When Ge2 Se1 Sn2 Te3 (space group Cm, no. 8) is calculated with PBE0, the calculated E_g is 1.0 eV.